DFT results

interstitial B at the Σ9 (221)[1-10] symmetric tilt grain boundary in fluorite CoSi2, site of lowest segregation energy, one solute atom per 1.27 nm² by DFT (r2SCAN) => q_Bader of the B solute -1.95 e